First-principles data

## monoclinic Li12Cl9IBr2 [C2/m]
GGA-PBE results
average distance between Br and its 6 nearest neighbours: 2.712 Å
average distance between I and its 6 nearest neighbours: 2.840 Å

## Ag5Cl3IBr [Imm2]
GGA-PBEsol results
average distance between Br and its 6 nearest neighbours: 2.849 Å